{"compound": "a shorted capacitor of polar (Pca21) Hf0.5Zr0.5O2 (001) between Mo(110) electrodes", "system": "8 cation planes thick, ordered alloy, bcc Mo strained to fit the film, abrupt single-domain model, polarization counted from cubic fluorite, with Hf in place of all the outermost cations at its top interface", "method": "PBEsol with a finer k-mesh on r²SCAN+rVV10 geometries", "remark": "not checked against measurements", "ΔE (Pup state minus P_down state) [J m⁻²]": -0.01}
{"compound": "shorted capacitor of polar (Pca21) Hf0.5Zr0.5O2 (001) on Ti-ended TiN(111) and under Ir(111)", "system": "8 cation planes thick, ordered alloy, rock-salt TiN and fcc Ir strained to fit the film, abrupt single-domain model, polarization counted from cubic fluorite", "method": "PBEsol with a finer k-mesh on r²SCAN+rVV10 geometries", "remark": "not checked against measurements; the top electrode is strained by up to 6.9%", "ΔE (Pup state minus P_down state) [J m⁻²]": -1.87}
{"compound": "orthorhombic (Pca2_1) Hf0.5Zr0.5O2(001) ferroelectric capacitor with Ta-terminated TaN(111) electrodes at zero bias", "system": "8 cation planes thick, ordered alloy, rock-salt TaN strained to fit the film, abrupt single-domain model, polarization counted from cubic fluorite, with 1/2 O added and 1/2 H added for each outermost cation at its top interface", "method": "spin-polarized r²SCAN+rVV10 on geometries relaxed without spin", "remark": "not checked against measurements; an electrode reconstructed", "ΔE (Pup state minus P_down state) [J m⁻²]": 0.10}
{"compound": "wurtzite Al0.67Sc0.33N(0001) film sandwiched between two Mo(110) electrodes under short-circuit boundary conditions", "system": "8 cation planes thick, ordered alloy with zigzag chains of the rarer cation, bcc Mo strained to fit the film, abrupt single-domain model, with Sc in place of all the outermost cations at its top interface", "method": "LDA on r²SCAN+rVV10 geometries", "remark": "not checked against measurements", "ΔE (Pup state minus P_down state) [J m⁻²]": 0.28}
{"compound": "short-circuited Ru(0001)/wurtzite AlN(0001)/Ru(0001) capacitor", "system": "8 cation planes thick, hcp Ru strained to fit the film, abrupt single-domain model, with 1/3 N removed for each outermost cation at its top interface", "method": "RPBE on r²SCAN+rVV10 geometries", "remark": "not checked against measurements", "ΔE (Pup state minus P_down state) [J m⁻²]": 0.42}